Simulation summary

At the r2SCAN+U level, Cs3Na2UCl9 in #164 shows a field gradient Vzz (Na) of 0.29 ×10²¹ V/m², a field gradient's asymmetry (Na) of 0.00, a quadrupole coupling size (Na) of 0.721 MHz and a highest NQR line (Na) of 0.360 MHz.